DFT results

- amorphous HfO2 with 6.7 OH per nm², Hf(NO3)4 adsorbed on a full inhibitor layer of (dimethylamino)trimethylsilane (bound by SiMe3(NMe2) + H* → SiC3H9* + C2H7N; 2.5 per nm²), less one molecule per cell,, 1.19 nm² cell: transition-state theory on rev-vdW-DF2//r2SCAN+rVV10 (remark: not checked against measurements; one patch of a glass that a learned potential made; with estimated vibrations) k_B T² d ln k_des/dT for molecular desorption at 250 °C 1.58 eV, log10 of the rate coefficient for molecular desorption in s⁻¹ at 150 °C 2.7, log10 of the rate coefficient for molecular desorption in s⁻¹ at 250 °C 6.3, log10 of the rate coefficient for molecular desorption in s⁻¹ at 350 °C 8.7
- SiOCH model surface of methylated a-SiO2 (2.8 Si-CH3/nm², 1.4 OH/nm²), bis(1-dimethylamino-2-propoxo)copper adsorbed on a full inhibitor layer of (dimethylamino)trimethylsilane (bound by SiMe3(NMe2) + H* → SiC3H9* + C2H7N; 0.7 per nm²), simulation cell cross-section 1.45 nm²: transition-state theory on rev-vdW-DF2//r2SCAN+rVV10 (remark: not checked against measurements; one patch of a glass that a learned potential made; the slab may have a lower form; with estimated vibrations) k_B T² d ln k_des/dT for molecular desorption at 250 °C 0.68 eV, log10 of the rate coefficient for molecular desorption in s⁻¹ at 150 °C 11.0, log10 of the rate coefficient for molecular desorption in s⁻¹ at 250 °C 12.5
- clean (110) facet of W, MoCl5 adsorbed on a full inhibitor layer of aniline (bound by aniline → C6H6N* + ½ H2; 2.7 per nm²), simulation cell cross-section 1.48 nm²: transition-state theory on rev-vdW-DF2//r2SCAN+rVV10 (remark: not checked against measurements; the inhibitors move aside, over an unknown barrier; with estimated vibrations) k_B T² d ln k_des/dT for molecular desorption at 400 °C 3.30 eV, log10 of the rate coefficient for molecular desorption in s⁻¹ at 250 °C -13.2, log10 of the rate coefficient for molecular desorption in s⁻¹ at 400 °C -6.1, log10 of the rate coefficient for molecular desorption in s⁻¹ at 550 °C -1.6
- (111)-oriented TiN terminated by a full monolayer of NH instead of the next plane of nitrogen, MoOCl4 adsorbed, simulation cell cross-section 0.93 nm²: transition-state theory on optB88-vdW//r2SCAN+rVV10 (remark: not checked against measurements; crowded by its periodic images; the adsorbed molecule is an ion) k_B T² d ln k_des/dT for molecular desorption at 250 °C 2.47 eV, log10 of the rate coefficient for molecular desorption in s⁻¹ at 150 °C -12.7, log10 of the rate coefficient for molecular desorption in s⁻¹ at 250 °C -7.1, log10 of the rate coefficient for molecular desorption in s⁻¹ at 350 °C -3.3, log10 of the rate coefficient for molecular desorption in s⁻¹ at 450 °C -0.5
- clean (0001) facet of Ru, bis(ethylcyclopentadienyl)ruthenium adsorbed on a full inhibitor layer of 1,3-diisopropylimidazol-2-ylidene (bound by IiPr → C9H15N2* + ½ H2; 1.9 per nm²), simulation cell cross-section 1.57 nm²: transition-state theory on optB88-vdW//r2SCAN+rVV10 (remark: not checked against measurements; with estimated vibrations) k_B T² d ln k_des/dT for molecular desorption at 250 °C 0.78 eV, log10 of the rate coefficient for molecular desorption in s⁻¹ at 150 °C 9.0, log10 of the rate coefficient for molecular desorption in s⁻¹ at 250 °C 10.8, log10 of the rate coefficient for molecular desorption in s⁻¹ at 350 °C 11.9